| crystal | symmetry | system | functional | result |
|---|---|---|---|---|
| CoC₄N₂H₄Cl₂ | Cmmm, orthorhombic | 2D form, layer number N = 1 | hybrid DFT (HSE06) | electron affinity (EA) 3.7 eV |
| titanium aluminide | P3m1, trigonal | Hf_Ti (site 1 of 5), 1 of 20 replaced | rev-vdW-DF2 | average DOS within approximately ±0.4 eV of the Fermi level 0.879 states/eV per atom |
| Zn₄CdMgO₆ | P3, trigonal | Mg_Zn (q = 0) (site 1 of 2), 36 atoms per supercell | DFT (r2SCAN) | calculated width of the largest electronic gap close to EF 1.518 eV; calculated HOMO-LUMO gap 1.518 eV |
| BaLiP (112̄0) surface | P6₃/mmc, hexagonal | film 11.2 angstroms in thickness | DFT (r2SCAN) | surface energy per unit area 0.8 J m⁻² |